DFT results

Y6WO12 (R-3) by GGA-PBE → heat of formation -3.34 eV/atom; vs experiment: formation enthalpy = -6694 kJ/mol
CsZn₂InF₆ (Fm3̄m) by HSE06 → heat of formation -2.36 eV/atom
NdMnNiGe₂ (P4₂/mmc) by r²SCAN → heat of formation -0.65 eV/atom
SrPd₂Bi₂ (I4/mmm) by r²SCAN → heat of formation -0.59 eV/atom